We ran PBEsol on a sheet of GeSb2S4 (-1% biaxial strain in its plane) (remark: doubtful) and found that its average in-plane stress σ2D (+ tensile, − compressive) is -1.590 N/m.
We ran PBE on a two-dimensional (2D) nanosheet of WMoO6 (-3% biaxial strain in its plane) and found that its average in-plane stress σ2D (+ tensile, − compressive) is -7.637 N/m.
We ran PBE+D3 on a two-dimensional (2D) nanosheet of As (+2% biaxial strain in its plane) and found that its average in-plane stress σ2D (+ tensile, − compressive) is 1.196 N/m.
We ran PBE+D3(BJ) on a two-dimensional (2D) nanosheet of GeSSe (-3% biaxial strain in its plane) and found that its average in-plane stress σ2D (+ tensile, − compressive) is -2.842 N/m.